Within DFT (PBEsol), Al$_2$B$_2$P$_3$Sb (Cm) is found to have a hole effective mass (harmonic mean over directions) of 0.261 m_0, a Hill-averaged shear modulus G$_H$ of 65.51 GPa, a Hill-averaged Young's modulus of 161.9 GPa, a Poisson's ratio (Voigt–Reuss–Hill average) of 0.236 and a theoretical Vickers hardness (H$_v$, empirical model) of 9.893 GPa.
Within DFT (PBEsol), CsGe$_2$KP$_2$ (P3m1) is found to have a hole effective mass (harmonic mean over directions) of 0.290 m_0, a Hill-averaged shear modulus G$_H$ of 24.39 GPa, a Hill-averaged Young's modulus of 60.15 GPa, a C$_{11}$ of 73.34 GPa and a C$_{12}$ of 23.10 GPa.
Ba3FeSn2O9 (P-3m1) (at 10 GPa) was studied in sX-LDA, where its magnetic moment equals 0.27 μ_B/atom.
AsKZn (P6$_3$/mmc) was studied in TASK, where its hole effective mass (harmonic mean over directions) equals 0.178 m_0.
ordered Ba$_{0.75}$Ca$_{0.25}$S (Pm$\bar{3}$m) was studied in SevenNet-l3i5 (machine-learned potential), where its relative energy E$_{rel}$ (reference: P4/mmm ordering) equals 18.32 meV per atom.
Within DFT-LDA, white tin (elemental tin) (+4.5% shear deformation between [110] and [001]) is found to have a density of states within about 0.2 eV of the Fermi energy of 0.496 states/eV per atom, an average v$_F$ of 12.29 10⁵ m/s, an E(ε) − E(0) of 3.757 meV per atom and a τ of 1.020 GPa.
Within DFT (PBEsol), AlCuMg$_3$PtY$_3$ (P$\bar{6}$) is found to have a volume of 21.6 A^3/atom.
Within MACE-MPA-0 (machine-learned potential), F$_5$InMg (C2/c) is found to have a lowest zone-center optical phonon frequency (negative if imaginary) of 61.48 cm⁻¹.
Cd$_3$MgSeTe$_3$ (P3m1) (-2.4% isotropic strain within the (0001) plane) was studied in HSE06 hybrid DFT, where its volume equals 32.3 A^3/atom.
HfNiO$_6$Sr$_2$ (P4/mmm) (ordering with P4/mmm symmetry, 67% of pairs unlike) was studied in PBEsol+DMFT, where its largest local d moment surviving at long times in the paramagnet equals 0.072 μB and its largest instantaneous d-shell magnetic moment equals 1.196 μB.
Within vdW-DF, RhTeBr (P3m1) (remark: without LO-TO splitting) is found to have a highest optical phonon frequency at Γ of 222 cm⁻¹.
Within SevenNet-l3i5 (machine-learned potential), BaCdBiCl (P4/nmm) is found to have a C$_{44}$ of 9.59 GPa, a Poisson's ratio (Voigt–Reuss–Hill average) of 0.374, a speed of sound (longitudinal, polycrystalline) of 2.593 km s⁻¹, an isotropic aggregate V$_S$ of 1.163 km s⁻¹ and a Debye temperature derived from elastic moduli of 123.1 K.